According to r2SCAN+rVV10, LuMgNO [P4/mmm, #123] has a volume of 11.8 Å³ per atom.

At the MACE-MPA-0 (machine-learned potential) level, pseudowollastonite-type strontium metasilicate (under biaxial strain of +1.2% in the (001) plane) shows an energy relative to the unstrained cell of 1.448 meV/atom and a mean in-plane stress, positive in tension of 1.231 GPa.

According to r2SCAN, Pt3Au2 [P-3m1, #164] has a lattice constant a of 2.794 Å, a lattice constant c of 11.93 Å, a density of 20.15 g/cm³ and a mean distance to the nearest neighbour of 2.794 Å.

At the PBEsol level, CuZn3Te4 [P-43m, #215] shows a density of states within about 0.2 eV of the Fermi level of 0.469 states/eV per atom.

At the PBEsol level, Mg2CdZnO4 [P-4m2, #115] shows an elastic constant C33 of 138.4 GPa, an elastic constant C44 of 52.51 GPa, a Poisson's ratio (Hill average) of 0.371, a longitudinal speed of sound in a polycrystal of 5.951 km/s, a transverse speed of sound in a polycrystal of 2.694 km/s and an elastic Debye temperature of 386.6 K.

According to SOGGA11, MgFeF6 [R-3] has a net moment of 0.25 μB per atom.

At the PBEsol level, LiLuNiSn [F-43m, #216] (under biaxial strain of +2% in the (001) plane) (remark: without LO-TO splitting) shows a top optical phonon of 376 cm⁻¹.

According to BLYP+D3(BJ), Na2CsNbO4 [I-42m, #121] (under biaxial strain of -2% in the (001) plane) has a volume of 17.3 Å³ per atom.

According to r2SCAN, SnGe [F-43m] (-2.25% biaxial strain in the (110) plane) has a volume of 27.8 Å³ per atom.

At the SevenNet-0 (machine-learned potential) level, tetragonal lanthanum dicarbide shows a lowest optical phonon at the zone centre (negative if imaginary) of 184.6 cm⁻¹.

According to r2SCAN, SnTe2 [Fdd2] (on the lattice of GeTe2) has a computed smallest direct gap of 0.687 eV.

According to PBEsol, Be2SnGeP4 [I-4, #82] (under biaxial strain of -1% in the (001) plane) (remark: without LO-TO splitting) has a top optical phonon of 627 cm⁻¹.

According to DD-r2SCANH+SOC, In2PbCl6 [R3, #146] has a computed smallest direct gap of 4.385 eV.

At the r2SCAN level, GaAl2N3 [P-3m1, #164] (uniaxial [11-20] strain of +1%) shows a volume of 8.7 Å³ per atom.

At the PBEsol level, MgI2 (magnesium iodide) [I-42d, #122] (remark: without LO-TO splitting) shows a top optical phonon of 265 cm⁻¹.

At the PBEsol level, NiPb4 [Fmmm, #69] shows a volume of 26.8 Å³ per atom.